{"formula": "cubic MgO₆ReSr₂", "sg": "Fm-3m", "xc": "PBE", "unit-cell edge length a [Å]": 7.957}
{"formula": "PtGe2", "sg": "Pnnm", "case": "(100) surface, 14.4 Å film", "xc": "PBE", "remark": "doubtful: it includes the strain energy of another functional's geometry", "γ_surf [J/m2]": 1.4}
{"formula": "SrCaOsH6", "sg": "F-43m", "case": "(110) surface, 5.2 Å film", "xc": "PBEsol", "electron affinity (EA) [eV]": 1.7}
{"formula": "trigonal ordered In₀.₂₅Ga₀.₇₅Te₀.₁₂₅Se₀.₈₇₅", "sg": "P3m1", "xc": "MACE-MPA-0+D3(BJ) (machine-learned potential)", "isotropic shear modulus μ (Hill approximation) [GPa]": 18.36, "polycrystalline Young's modulus (Hill) [GPa]": 45.96, "elastic constant C11 [GPa]": 76.28, "elastic constant C12 [GPa]": 24.42, "elastic constant C13 [GPa]": 11.55, "elastic constant C33 [GPa]": 44.01}